| Formula | Symmetry | measured | Functional | Result |
|---|---|---|---|---|
| NbPd2 | No. 71 | - | r²SCAN | crystal density 10.87 g/cm³; formation energy ΔEcp relative to the most competing phases -37 meV/atom; E_coh 5.31 eV per atom; DOS at EF 0.58 per eV per atom |
| ZnMnVO4 | No. 74 | - | r2SCAN+U | crystal density 5.12 g/cm³ |
| Tb3NiAl5 | No. 189 | - | r²SCAN | crystal density 6.16 g/cm³; formation energy ΔEcp relative to the most competing phases 6 meV/atom; DOS at EF 0.29 per eV per atom |
| PaN2 | No. 164 | - | PBEsol | crystal density 10.81 g/cm³ |
| YIn | No. 123 | - | r²SCAN | crystal density 6.42 g/cm³; formation energy ΔEcp relative to the most competing phases 8 meV/atom; E_coh 3.87 eV per atom; DOS at EF 0.53 per eV per atom |
| CuRhP2S6 | No. 163 | - | r2SCAN+rVV10 | crystal density 3.70 g/cm³; E_coh 3.93 eV per atom |
| NaHf2VF11 | No. 12 | - | r2SCAN+U | crystal density 4.94 g/cm³; formation energy ΔEcp relative to the most competing phases -16 meV/atom |
| NaTaNi2Sb2 | I-42d | - | r²SCAN | crystal density 8.54 g/cm³; formation energy ΔEcp relative to the most competing phases 22 meV/atom; E_coh 4.25 eV per atom |
| LuNi2Si2 | No. 139 | - | r²SCAN | crystal density 8.12 g/cm³; formation energy ΔEcp relative to the most competing phases -56 meV/atom; E_coh 5.44 eV per atom; DOS at EF 0.59 per eV per atom |
| cubic Rb2GeF6 | No. 225 | - | r²SCAN | crystal density 3.86 g/cm³; formation energy ΔEcp relative to the most competing phases -61 meV/atom; E_coh 4.18 eV per atom |
| RbInBr2 | No. 166 | - | r2SCAN+rVV10 | crystal density 3.95 g/cm³; formation energy ΔEcp relative to the most competing phases 61 meV/atom; E_coh 2.92 eV per atom |
| CsCl-type CsAu | Pm-3m | density = 7.065 g/cm³ (CsCl type) | PBE | crystal density 6.55 g/cm³; E_coh 2.20 eV per atom |
| BaGdFe2O5 | Pmma | - | r2SCAN+U | crystal density 6.78 g/cm³; formation energy ΔEcp relative to the most competing phases 10 meV/atom |
| Sr3Cr2W2O12 | P-4m2 | - | r²SCAN | crystal density 6.60 g/cm³; formation energy ΔEcp relative to the most competing phases 23 meV/atom; E_coh 6.06 eV per atom |
| FeS3 | No. 58 | - | PBE | crystal density 4.00 g/cm³; formation energy ΔEcp relative to the most competing phases 109 meV/atom; E_coh 3.81 eV per atom; DOS at EF 0.52 per eV per atom |
| ReMnAl4 | P6422 | - | r²SCAN | crystal density 6.78 g/cm³; formation energy ΔEcp relative to the most competing phases 77 meV/atom; E_coh 4.47 eV per atom; DOS at EF 0.37 per eV per atom |